With DFT (r2SCAN), we obtain for rock-salt niobium carbide (spin-orbit: if heavy) a logarithmic average phonon frequency ω_log of 24.8 meV, a clean-limit London penetration depth (r2SCAN, with any spin-orbit correction) of 36 nm, a clean-limit coherence length (r2SCAN, with any SOC correction) of 33 nm, a spread of the SC gap Δ(k) over the FS (r2SCAN, incl. any SOC correction) of 28 % and a λ × mean-squared phonon energy from r2SCAN (SOC correction included, if any) of 1353 meV².
Calculations on erbium chloride (space group C2/m) with r2SCAN+rVV10 yield an E_form of -2.67 eV atom⁻¹. Experimentally, ErCl3 (γ) has a formation enthalpy of -231.8 kcal/mol (298 K).
Calculations on the (10-14) facet of Ir2Pt6BeSi3 (space group R3m) with DFT (r2SCAN) yield a surface energy of 1.96 J/m2.
Calculations on Ti2Si2O7 (space group C2/m) with r2SCAN+U yield an E_form of -3.15 eV atom⁻¹.
Calculations on Hf2BeGeTe (space group P-6m2) (element: Ge) with r2SCAN+rVV10, harmonic yield an RMS displacement of Ge along one axis at 298 K (r2SCAN+rVV10) of 0.065 angstrom.
With DFT (r2SCAN), we obtain for YBiTeO6 (space group P212121) an E_form of -2.03 eV atom⁻¹.
Calculations on Cu2Ag2Sn (space group P4/m) with G0W0 from r2SCAN yield a τe at 2 eV (G₀W₀) of 14.6 fs, a G0W0 electron inelastic scattering length at 2 eV of 14.6 nm, a G0W0 electron inelastic scattering length at 5 eV of 3.3 nm, a G0W0 quasiparticle lifetime of holes 2 eV below the Fermi level of 22.6 fs and a G0W0 hole inelastic mean free path at 2 eV of 7.8 nm.
Calculations on zinc germanium nitride (space group P-4m2) (temperature: 300, grain: 20) with Boltzmann equation in the hybrid HSE06 yield a HSE06-BTE ⟨κl⟩ at room temperature of 76.51 W/(m K), a HSE06-BTE phonon thermal conductivity at room temperature, minimised over all directions of 65.57 W/(m K), a ratio of maximum to minimum directional lattice thermal conductivity at room temperature from the Boltzmann transport equation with HSE06 of 1.25, a mode-averaged relative phonon linewidth ⟨Γ/ω⟩ (HSE06 + BTE, 300 K) of 0.42 %, a fractional contribution of the wave-like channel to κph at room temperature (BTE, HSE06 force constants) of 0.09 % and a directionally averaged HSE06 κL at room temperature with 20 nm grains of 12.9 W/(m K).
Calculations on Ag2AlBSe4 (space group I-4) with full matrix elements in PBEsol, on HSE06's bands yield a mobility of electrons from a full-matrix-element calculation of 640 cm²/(V s).
Calculations on Mn2Sb2S5 (space group C2/m) with hybrid DFT (HSE06) yield a calculated smallest valence-to-conduction band separation at the same k-point of 0.87 eV.
With r2SCAN+rVV10, we obtain for LiZrPtTl (space group F-43m) a total magnetic moment per atom of 0.00 μB/atom.
Calculations on Ge2SiAs (space group R-3m) with hybrid DFT (HSE06) yield a calculated electronic band gap of 0.38 eV.